Calculated properties

1. Nb2TaK3O9 (space group Amm2): GGA-PBEsol (remark: doubtful) hole mass (harmonic mean over directions) 1.474 m_e